First-principles data

| Compound | Symmetry | Case | Method | Density of states within about 0.4 eV of the Fermi energy [states/eV per atom] |
|---|---|---|---|---|
| InNb5 | P4/mmm | neutral indium vacancy (V_{In}), 24-atom supercell | mBEEF | 0.907 |
| Rh7Y | Fm-3m | - | hybrid DFT (HSE06) | 0.623 |
| anti-rutile NTi2 | - | neutral titanium vacancy (V_{Ti}), 24-atom supercell | DFT-PBEsol | 0.615 |
| MgPd6Ta | P4/mmm | indium atom occupying a magnesium lattice site (In_{Mg}), 1 in every 4 substituted | DFT (r2SCAN) | 0.381 |
| Pd4YZn8 | C2/m | neutral yttrium antisite on the palladium site (Y_{Pd}), 26-atom supercell | HSE03 | 0.372 |
| NbPd2 | Immm | - | DFT (r2SCAN) | 0.595 |
| Ni2Si2Ti | I4/mmm | neutral carbon interstitial (C_{i}), 25-atom supercell | DFT (r2SCAN) | 0.564 |
| P2Pd8Sb | C2/m | silver atom occupying a palladium lattice site (Ag_{Pd}) (site 3 of 3), 6.25% Ag doping | DFT (r2SCAN) | 0.360 |